Calculated properties

r2SCAN meta-GGA predicts that an extra O atom at the dangling bond of a Si atom bound to three C atoms near the interface of SiO$_2$ on the (0001) and (000-1) faces of 4H-SiC (0.8 Å into the 4H-SiC from interface 1, the Si face, (0001), of 4H-SiC against SiO2) (remark: one site in one model; the site was built around H, so may be tight; a lower structure may be missing; the passivant also bonds to other atoms; not checked against measurements) has a binding energy (positive if bound) relative to a free O atom (charge -1 before and after) of 7.40 eV, a binding energy (positive if bound) relative to a free O atom (Fermi level at mid-gap of 4H-SiC) of 6.03 eV and a binding energy (positive if bound) relative to a free O atom (Fermi level at the CBM of 4H-SiC) of 7.33 eV.
r²SCAN+rVV10 predicts that a Se vacancy with added O near the interface of amorphous HfO2 on monolayer WSe2 (1.6 Å into the monolayer WSe2 from interface 1) (remark: one site in one model; not checked against measurements) has a binding energy (positive if bound) relative to a free O atom (charge 0 before and after) of 7.50 eV, a binding energy (positive if bound) relative to a free O atom (charge -2 before and after) of 6.44 eV, a binding energy (positive if bound) relative to a free O atom (Fermi level at the VBM of monolayer WSe2) of 7.50 eV, a binding energy (positive if bound) relative to a free O atom (Fermi level at mid-gap of monolayer WSe2) of 7.50 eV and a binding energy (positive if bound) relative to a free O atom (Fermi level at the CBM of monolayer WSe2) of 7.06 eV.
HISS gives a Si dangling bond (backed by two Ge and one Si) with added O near the interface of HfO2/SiO2 on Si0.75Ge0.25(001) strained to Si (0.6 Å into the Si0.75Ge0.25 from interface 4, the lower (001) face of Si0.75Ge0.25 against SiO2) (remark: one site in one model; the site was built around H, so may be tight; a lower structure may be missing; the passivant also bonds to other atoms; not checked against measurements) a binding energy (positive if bound) relative to a free O atom (charge -1 before and after) of 7.80 eV, a binding energy (positive if bound) relative to a free O atom (Fermi level at the VBM of Si0.75Ge0.25) of 6.99 eV, a binding energy (positive if bound) relative to a free O atom (Fermi level at mid-gap of Si0.75Ge0.25) of 7.58 eV and a binding energy (positive if bound) relative to a free O atom (Fermi level at the CBM of Si0.75Ge0.25) of 7.80 eV.
HSE06 hybrid DFT gives a V_N–O complex near the Si(001)/Si$_3$N$_4$ interface (0.1 Å into the Si from interface 1) (remark: one site in one model; not checked against measurements) a binding energy (positive if bound) relative to a free O atom (charge +1 before and after) of 8.25 eV, a binding energy (positive if bound) relative to a free O atom (charge 0 before and after) of 8.04 eV, a binding energy (positive if bound) relative to a free O atom (charge -1 before and after) of 7.64 eV, a binding energy (positive if bound) relative to a free O atom (Fermi level at the VBM of Si) of 8.25 eV, a binding energy (positive if bound) relative to a free O atom (Fermi level at mid-gap of Si) of 8.04 eV and a binding energy (positive if bound) relative to a free O atom (Fermi level at the CBM of Si) of 7.72 eV.
r2SCAN meta-GGA gives a regular Si-Si bond with added O near the interface of nitrided SiO2 on Si(001) (1.2 Å into the Si from interface 1) (remark: one site in one model; not checked against measurements) a binding energy (positive if bound) relative to a free O atom (charge 0 before and after) of 7.33 eV, a binding energy (positive if bound) relative to a free O atom (Fermi level at the VBM of Si) of 7.33 eV, a binding energy (positive if bound) relative to a free O atom (Fermi level at mid-gap of Si) of 7.33 eV and a binding energy (positive if bound) relative to a free O atom (Fermi level at the CBM of Si) of 7.33 eV.
HSE06 hybrid DFT predicts that an N vacancy with added O near the interface of SiO2 on the polar faces of GaN (1.3 Å into the GaN from interface 1, the Ga face, (0001), of GaN against SiO2) (remark: one site in one model; the defect moves or rebonds away from this site; not checked against measurements) has a binding energy (positive if bound) relative to a free O atom (charge +1 before and after) of 6.96 eV.